Calculated properties

CaHfIr (P4/nmm), (001) surface by r²SCAN (remark: on (001), O next to Ca, H to Ca and Ir) => ΔE‡_diss(H2O*, r²SCAN) 0.01 eV, energy of the H2O dissociation transition state with the r2SCAN functional -0.823 eV
TiTaOs2(110) (Fm-3m, #225) by r²SCAN (remark: on (110), O next to Ta, H to Os and Ta) => ΔE‡_diss(H2O*, r²SCAN) 0.29 eV, energy of the H2O dissociation transition state with the r2SCAN functional -0.744 eV
FeIr5(131) (Cmmm, #65) by r²SCAN (remark: on (131), next to Ir) => ΔE‡_diss(H2O*, r²SCAN) 0.73 eV, H2O dissociation barrier starting from the gas-phase molecule at the r2SCAN level 0.21 eV, dissociative chemisorption energy of H2O with fragments on neighbouring sites at the r²SCAN level -0.26 eV, energy of the H2O dissociation transition state with the r2SCAN functional 0.208 eV
ScTaN2(10-10) (P63/mmc, #194) by r²SCAN (remark: on (10−10), next to Ta) => ΔE‡_diss(H2O*, r²SCAN) 0.14 eV, dissociative chemisorption energy of H2O with fragments on neighbouring sites at the r²SCAN level -3.56 eV, energy of the H2O dissociation transition state with the r2SCAN functional -0.617 eV
C14 NbMn2(10-10) by r²SCAN (remark: on (10−10), O next to Nb, H to Mn and Nb) => ΔE‡_diss(H2O*, r²SCAN) 0.29 eV, energy of the H2O dissociation transition state with the r2SCAN functional -0.519 eV
Fe5Ir7(201) (Cmmm, #65) by r²SCAN (remark: on (201), O next to Fe, H to Ir) => ΔE‡_diss(H2O*, r²SCAN) 0.62 eV, H2O dissociation barrier starting from the gas-phase molecule at the r2SCAN level 0.11 eV, energy of the H2O dissociation transition state with the r2SCAN functional 0.113 eV
chalcopyrite CuInSe2(110) by r²SCAN (remark: on (110), O next to In, H to Se) => ΔE‡_diss(H2O*, r²SCAN) 1.07 eV, H2O dissociation barrier starting from the gas-phase molecule at the r2SCAN level 0.22 eV, dissociative chemisorption energy of H2O with fragments on neighbouring sites at the r²SCAN level 0.06 eV, energy of the H2O dissociation transition state with the r2SCAN functional 0.22 eV
TiTaN (P3m1), (01-11) surface by r²SCAN (remark: on the TaN side of (01−11), next to Ta) => ΔE‡_diss(H2O*, r²SCAN) 0.17 eV, energy of the H2O dissociation transition state with the r2SCAN functional -0.636 eV
Pd (Fm-3m), (111) surface by r²SCAN (remark: on (111)) => ΔE‡_diss(H2O*, r²SCAN) 1.19 eV, H2O dissociation barrier starting from the gas-phase molecule at the r2SCAN level 0.83 eV, dissociative chemisorption energy of H2O with fragments on neighbouring sites at the r²SCAN level 0.22 eV, energy of the H2O dissociation transition state with the r2SCAN functional 0.829 eV
orthorhombic MoGe2(102) by r²SCAN (remark: on (102), O next to Mo, H to Ge) => ΔE‡_diss(H2O*, r²SCAN) 0.64 eV, H2O dissociation barrier starting from the gas-phase molecule at the r2SCAN level 0.27 eV, energy of the H2O dissociation transition state with the r2SCAN functional 0.266 eV
TiTa2Mo(110) (F-43m, #216) by r²SCAN (remark: on (110), O next to Ta and Ti, H to Mo and Ta) => ΔE‡_diss(H2O*, r²SCAN) 0.10 eV, energy of the H2O dissociation transition state with the r2SCAN functional -0.777 eV
BaCdSn3(100) (I4mm, #107) by r²SCAN (remark: on (100), O next to Ba, H to Ba and Sn) => ΔE‡_diss(H2O*, r²SCAN) 0.95 eV, H2O dissociation barrier starting from the gas-phase molecule at the r2SCAN level 0.31 eV, energy of the H2O dissociation transition state with the r2SCAN functional 0.308 eV
WNiB (Pnma), (210) surface by r²SCAN (remark: on (210), O next to W, H to B, Ni and W) => ΔE‡_diss(H2O*, r²SCAN) 0.78 eV, energy of the H2O dissociation transition state with the r2SCAN functional -0.262 eV
Pt5PbSi(001) (P4/mmm, #123) by r²SCAN (remark: on the Pt side of (001), next to Pt) => ΔE‡_diss(H2O*, r²SCAN) 0.74 eV, H2O dissociation barrier starting from the gas-phase molecule at the r2SCAN level 0.26 eV, dissociative chemisorption energy of H2O with fragments on neighbouring sites at the r²SCAN level -0.28 eV, energy of the H2O dissociation transition state with the r2SCAN functional 0.257 eV
La2Ni4GeSb3(112) (P4mm, #99) by r²SCAN (remark: on the NiGe side of (112), O next to La, H to Ni) => ΔE‡_diss(H2O*, r²SCAN) 0.56 eV, energy of the H2O dissociation transition state with the r2SCAN functional -0.311 eV
CsBaFe4As4(010) (Cmmm, #65) by r²SCAN (remark: on (010), O next to Ba and Cs, H to As, Ba and Cs) => ΔE‡_diss(H2O*, r²SCAN) 0.43 eV, energy of the H2O dissociation transition state with the r2SCAN functional -0.296 eV
ordered Hf0.75Ti0.25N(01-18) (R-3m, #166) by r²SCAN (remark: on (01−18), nearest to Hf and N) => ΔE‡_diss(H2O*, r²SCAN) 0.19 eV, dissociative chemisorption energy of H2O with fragments on neighbouring sites at the r²SCAN level -1.21 eV, energy of the H2O dissociation transition state with the r2SCAN functional -0.582 eV
Ta8Sn(110) (I4/mmm, #139) by r²SCAN (remark: on the Ta side of (110), next to Ta) => ΔE‡_diss(H2O*, r²SCAN) 0.10 eV, dissociative chemisorption energy of H2O with fragments on neighbouring sites at the r²SCAN level -3.28 eV, energy of the H2O dissociation transition state with the r2SCAN functional -0.609 eV
Pd2B (Pnnm), (110) surface by r²SCAN (remark: on (110), O next to B, H to Pd) => ΔE‡_diss(H2O*, r²SCAN) 0.99 eV, H2O dissociation barrier starting from the gas-phase molecule at the r2SCAN level 0.41 eV, dissociative chemisorption energy of H2O with fragments on neighbouring sites at the r²SCAN level -1.09 eV, energy of the H2O dissociation transition state with the r2SCAN functional 0.415 eV
epsilon-Hf3N2(0001) by r²SCAN (remark: on (0001), next to Hf) => ΔE‡_diss(H2O*, r²SCAN) 0.21 eV, energy of the H2O dissociation transition state with the r2SCAN functional -0.726 eV, dissociative chemisorption energy of H2O with fragments on neighbouring sites at the r²SCAN level -3.97 eV
Hf5Ge3(0001) (P63/mcm, #193) by r²SCAN (remark: on the Hf side of (0001), next to Hf) => ΔE‡_diss(H2O*, r²SCAN) 0.09 eV, dissociative chemisorption energy of H2O with fragments on neighbouring sites at the r²SCAN level -3.33 eV, energy of the H2O dissociation transition state with the r2SCAN functional -0.947 eV
La2Cu2Ga(001) (Immm, #71) by r²SCAN (remark: on (001), O next to La, H to Cu and La) => ΔE‡_diss(H2O*, r²SCAN) 0.16 eV, dissociative chemisorption energy of H2O with fragments on neighbouring sites at the r²SCAN level -2.92 eV, energy of the H2O dissociation transition state with the r2SCAN functional -0.689 eV
Ta3MnRu4 (Pmmm), (001) surface by r²SCAN (remark: on the TaRu side of (001), O next to Ta, H to Ru and Ta) => ΔE‡_diss(H2O*, r²SCAN) 0.25 eV, dissociative chemisorption energy of H2O with fragments on neighbouring sites at the r²SCAN level -2.52 eV, energy of the H2O dissociation transition state with the r2SCAN functional -0.875 eV
Hf3Ge2(001) (P4/mbm, #127) by r²SCAN (remark: on the Hf side of (001), nearest to Hf) => ΔE‡_diss(H2O*, r²SCAN) 0.08 eV